Q: What does r²SCAN+rVV10 give for the etch step (*Ge)2(*GeH)GeH + Br(g) → (*Ge)2(*GeH)Ge• + HBr(g) (Br• taking H) on hydrogen-passivated Ge(100)-2×1 surface with one hydrogen atom on each dimer atom (computational cell spanning 1.28 nm² in the surface plane) (remark: the path is probably at a poor site; without the halogen atom's spin-orbit coupling)?
A: The vibrational zero-point energy of the separated products relative to that of the separated reactants is -0.04 eV.